Calculated properties

| formula | space group | theory | result |
|---|---|---|---|
| rhombohedral KLiTlAs | R3m | PBEsol+D3(BJ) | C13 16.12 GPa; C33 34.29 GPa; C44 14.14 GPa; Hill-averaged Poisson ratio 0.265; polycrystalline longitudinal sound velocity 2.992 km/s; S-wave velocity of the polycrystalline material 1.692 km/s |
| tetragonal FeV2InN | P4/mmm | PBEsol | C13 132.2 GPa; C33 308.6 GPa; C44 113.4 GPa; largest single-site spin moment (m_max) 1.694 μ_B; Hill-averaged Poisson ratio 0.300; polycrystalline longitudinal sound velocity 6.519 km/s |
| tetragonal RaAgSCl | P4/nmm | PBEsol | C13 35.96 GPa; C33 62.63 GPa; C44 19.61 GPa; Hill-averaged Poisson ratio 0.337; polycrystalline longitudinal sound velocity 3.143 km/s; S-wave velocity of the polycrystalline material 1.560 km/s |
| BaAg2 | P6/mmm | PBEsol | C13 26.18 GPa; C33 38.36 GPa; C44 19.27 GPa; Hill-averaged Poisson ratio 0.312; polycrystalline longitudinal sound velocity 2.965 km/s; S-wave velocity of the polycrystalline material 1.549 km/s |
| TiCo4Ge3 | I4/mmm | PBEsol | C13 163.1 GPa; C33 218.5 GPa; C44 41.41 GPa; largest single-site spin moment (m_max) 0.695 μ_B; Hill-averaged Poisson ratio 0.420; polycrystalline longitudinal sound velocity 5.050 km/s |
| hexagonal Ba2PtCoSb2 | P-6m2 | PBEsol | C13 31.18 GPa; C33 72.72 GPa; C44 25.44 GPa; largest single-site spin moment (m_max) 1.359 μ_B; Hill-averaged Poisson ratio 0.317; polycrystalline longitudinal sound velocity 3.468 km/s |
| Cu3VS3Te | R3m | r²SCAN | C13 30.79 GPa; C33 73.85 GPa; C44 31.50 GPa; Hill-averaged Poisson ratio 0.248; polycrystalline longitudinal sound velocity 4.142 km/s; S-wave velocity of the polycrystalline material 2.397 km/s |
| rhombohedral ordered Cd0.75Mg0.25S0.5Te0.5 | R3m | r²SCAN | C13 32.42 GPa; C33 80.12 GPa; C44 12.78 GPa; Hill-averaged Poisson ratio 0.353; polycrystalline longitudinal sound velocity 3.760 km/s; S-wave velocity of the polycrystalline material 1.793 km/s |